{"compound": "orthorhombic ClO₂SbSr", "space_group": "Cmcm", "method": "r²SCAN+rVV10", "mean atomic volume [Å^3/atom]": 18.4}